Compound & Symmetry & Method & Result \\
\hline
monoclinic BaSrAg & C2/m & DFT (r2SCAN) & Ba-site V_zz -1.78 ×10²¹ V/m²; η of the EFG at Ba 0.43; Ba quadrupolar coupling magnitude 10.1 MHz; highest Ba NQR frequency 5.22 MHz; Sr-site V_zz 1.61 ×10²¹ V/m²; η of the EFG at Sr 0.73 \\
orthorhombic Nb4Rh & Fmmm & DFT (r2SCAN) & Rh-site V_zz -8.33 ×10²¹ V/m²; η of the EFG at Rh 0.40 \\
monoclinic RbAlTi3O8 & Cm & DFT (r2SCAN) & Rb-site V_zz 6.04 ×10²¹ V/m²; η of the EFG at Rb 0.24; Rb quadrupolar coupling magnitude 19.5 MHz; highest Rb NQR frequency 9.83 MHz; Al-site V_zz 0.93 ×10²¹ V/m²; η of the EFG at Al 0.05 \\
tetragonal CsLiZnS2 & I-4m2 & DFT (r2SCAN) & Cs-site V_zz -4.72 ×10²¹ V/m²; η of the EFG at Cs 0.00; Cs quadrupolar coupling magnitude 0.391 MHz; highest Cs NQR frequency 0.084 MHz; Li-site V_zz -0.02 ×10²¹ V/m²; η of the EFG at Li 0.00 \\
tetragonal V2CrPt9 & P4/mmm & DFT (r2SCAN) & V-site V_zz -1.72 ×10²¹ V/m²; η of the EFG at V 0.00; V quadrupolar coupling magnitude 2.17 MHz; highest V NQR frequency 0.464 MHz; Cr-site V_zz -0.99 ×10²¹ V/m²; η of the EFG at Cr 0.00 \\
Cs2UO2Br4 & P21/c & r²SCAN+rVV10 & Cs-site V_zz 1.58 ×10²¹ V/m²; η of the EFG at Cs 0.74; Cs quadrupolar coupling magnitude 0.131 MHz; highest Cs NQR frequency 0.027 MHz; U-site V_zz 65.6 ×10²¹ V/m²; η of the EFG at U 0.03 \\
K3Sr2AmO6 & C2/m & DFT (r2SCAN) & Sr-site V_zz 8.49 ×10²¹ V/m²; η of the EFG at Sr 0.02; Sr quadrupolar coupling magnitude 62.6 MHz; highest Sr NQR frequency 10.4 MHz \\
triclinic C30H28N2NiS4 & P-1 & r²SCAN+rVV10 & N-site V_zz -7.12 ×10²¹ V/m²; η of the EFG at N 0.04; N quadrupolar coupling magnitude 3.52 MHz; highest N NQR frequency 2.68 MHz; Ni-site V_zz -16.3 ×10²¹ V/m²; η of the EFG at Ni 0.10 \\
rhombohedral WMo7 & R-3m & DFT (r2SCAN) & W-site V_zz -1.85 ×10²¹ V/m²; η of the EFG at W 0.00 \\
hexagonal TaRuAs & P-6m2 & DFT (r2SCAN) & Ta-site V_zz -10.2 ×10²¹ V/m²; η of the EFG at Ta 0.00; Ta quadrupolar coupling magnitude 782 MHz; highest Ta NQR frequency 167 MHz; Ru-site V_zz 1.00 ×10²¹ V/m²; η of the EFG at Ru 0.00 \\
hexagonal Mg6CdIn & P-6m2 & DFT (r2SCAN) & Cd-site V_zz -0.82 ×10²¹ V/m²; η of the EFG at Cd 0.00; In-site V_zz -0.25 ×10²¹ V/m²; η of the EFG at In 0.00; In quadrupolar coupling magnitude 4.65 MHz; highest In NQR frequency 0.775 MHz \\
trigonal Nb3SI3Br3Cl & P3m1 & r²SCAN+rVV10 & Nb-site V_zz -8.28 ×10²¹ V/m²; η of the EFG at Nb 0.01; Nb quadrupolar coupling magnitude 64.1 MHz; highest Nb NQR frequency 10.7 MHz; S-site V_zz -2.77 ×10²¹ V/m²; η of the EFG at S 0.00 \\
orthorhombic TlGeBr3 & Pnma & r²SCAN+rVV10 & Tl-site V_zz -3.51 ×10²¹ V/m²; η of the EFG at Tl 0.94; Ge-site V_zz -4.61 ×10²¹ V/m²; η of the EFG at Ge 0.22; Ge quadrupolar coupling magnitude 21.9 MHz; highest Ge NQR frequency 3.63 MHz \\
tetragonal Np2O2BrCl & P4mm & r²SCAN+U & O-site V_zz -0.54 ×10²¹ V/m²; η of the EFG at O 0.26; O quadrupolar coupling magnitude 0.336 MHz; highest O NQR frequency 0.099 MHz; Br-site V_zz -0.91 ×10²¹ V/m²; η of the EFG at Br 0.87 \\
Ca2AgScSe4 & P2/m & DFT (r2SCAN) & Ag-site V_zz 3.01 ×10²¹ V/m²; η of the EFG at Ag 0.19; Sc-site V_zz -2.02 ×10²¹ V/m²; η of the EFG at Sc 0.22; Sc quadrupolar coupling magnitude 10.8 MHz; highest Sc NQR frequency 2.30 MHz \\
tetragonal BaPdCuP2 & I-4m2 & DFT (r2SCAN) & Ba-site V_zz -0.20 ×10²¹ V/m²; η of the EFG at Ba 0.00; Ba quadrupolar coupling magnitude 1.12 MHz; highest Ba NQR frequency 0.562 MHz; Cu-site V_zz 1.19 ×10²¹ V/m²; η of the EFG at Cu 0.00 \\
V6InGa & Pm-3 & DFT (r2SCAN) & V-site V_zz -1.33 ×10²¹ V/m²; η of the EFG at V 0.16; V quadrupolar coupling magnitude 1.67 MHz; highest V NQR frequency 0.358 MHz; In-site V_zz 1.24 ×10²¹ V/m²; η of the EFG at In 0.00 \\
KTmSe2 & R-3m & r²SCAN+rVV10 & K-site V_zz -1.63 ×10²¹ V/m²; η of the EFG at K 0.00; K quadrupolar coupling magnitude 2.38 MHz; highest K NQR frequency 1.19 MHz; Se-site V_zz -0.27 ×10²¹ V/m²; η of the EFG at Se 0.00 \\
triclinic C14H13NO5 & P-1 & r²SCAN+rVV10 & N-site V_zz -6.47 ×10²¹ V/m²; η of the EFG at N 0.11; N quadrupolar coupling magnitude 3.20 MHz; highest N NQR frequency 2.49 MHz \\
TiNi2Pt & Cmcm & DFT (r2SCAN) & Ti-site V_zz -1.42 ×10²¹ V/m²; η of the EFG at Ti 0.18; Ti quadrupolar coupling magnitude 8.51 MHz; highest Ti NQR frequency 1.82 MHz; Ni-site V_zz 2.31 ×10²¹ V/m²; η of the EFG at Ni 0.45 \\
monoclinic Na2AcPuO6 & P21/c & r²SCAN+U & Na-site V_zz -0.84 ×10²¹ V/m²; η of the EFG at Na 0.40; Na quadrupolar coupling magnitude 2.11 MHz; highest Na NQR frequency 1.08 MHz; Ac-site V_zz -29.7 ×10²¹ V/m²; η of the EFG at Ac 0.68 \\
orthorhombic HfNiP & Pnma & DFT (r2SCAN) & Hf-site V_zz 6.16 ×10²¹ V/m²; η of the EFG at Hf 0.06; Hf quadrupolar coupling magnitude 502 MHz; highest Hf NQR frequency 107 MHz; Ni-site V_zz 2.01 ×10²¹ V/m²; η of the EFG at Ni 0.08 \\
hexagonal LaPuH2I4 & P-6m2 & r²SCAN+rVV10 & La-site V_zz 5.81 ×10²¹ V/m²; η of the EFG at La 0.01; La quadrupolar coupling magnitude 28.9 MHz; highest La NQR frequency 6.20 MHz \\
rhombohedral Cs3Ce3SnSe8 & R-3m & r²SCAN+rVV10 & Cs-site V_zz -12.6 ×10²¹ V/m²; η of the EFG at Cs 0.41; Cs quadrupolar coupling magnitude 1.04 MHz; highest Cs NQR frequency 0.220 MHz; Sn-site V_zz -1.12 ×10²¹ V/m²; η of the EFG at Sn 0.00 \\
hexagonal Ca2PtSi3 & P6/mmm & DFT (r2SCAN) & Si-site V_zz -2.36 ×10²¹ V/m²; η of the EFG at Si 0.48 \\
hexagonal SrRh6GeAs3 & P-6m2 & DFT (r2SCAN) & Sr-site V_zz -1.88 ×10²¹ V/m²; η of the EFG at Sr 0.00; Sr quadrupolar coupling magnitude 13.9 MHz; highest Sr NQR frequency 2.31 MHz; Ge-site V_zz -1.05 ×10²¹ V/m²; η of the EFG at Ge 0.00 \\
triclinic TiSe2I2 & P-1 & r²SCAN+rVV10 & Ti-site V_zz 1.49 ×10²¹ V/m²; η of the EFG at Ti 0.48; Ti quadrupolar coupling magnitude 8.90 MHz; highest Ti NQR frequency 1.86 MHz \\
normal spinel MgIn2O4 & - & DFT (r2SCAN) & Mg-site V_zz 0.00 ×10²¹ V/m²; In-site V_zz -1.55 ×10²¹ V/m²; η of the EFG at In 0.00; In quadrupolar coupling magnitude 28.9 MHz; highest In NQR frequency 4.81 MHz; O-site V_zz 0.56 ×10²¹ V/m² \\
tetragonal Y2GeS & I41/amd & DFT (r2SCAN) & Y-site V_zz 6.20 ×10²¹ V/m²; η of the EFG at Y 0.96; Ge-site V_zz -0.92 ×10²¹ V/m²; η of the EFG at Ge 0.00; Ge quadrupolar coupling magnitude 4.37 MHz; highest Ge NQR frequency 0.729 MHz \\
tetragonal LaNiIrSnP & P4/nmm & DFT (r2SCAN) & La-site V_zz 2.94 ×10²¹ V/m²; η of the EFG at La 0.00; La quadrupolar coupling magnitude 14.7 MHz; highest La NQR frequency 3.14 MHz; Ni-site V_zz -1.64 ×10²¹ V/m²; η of the EFG at Ni 0.00 \\
Li3Pu2HfSe6 & C2/m & DFT (r2SCAN) & Hf-site V_zz -4.10 ×10²¹ V/m²; η of the EFG at Hf 0.14; Hf quadrupolar coupling magnitude 334 MHz; highest Hf NQR frequency 71.4 MHz \\
monoclinic C7H7ClCuNO & P21/c & r²SCAN+rVV10 & N-site V_zz -6.96 ×10²¹ V/m²; η of the EFG at N 0.24; N quadrupolar coupling magnitude 3.44 MHz; highest N NQR frequency 2.78 MHz; Cu-site V_zz -5.98 ×10²¹ V/m²; η of the EFG at Cu 0.46 \\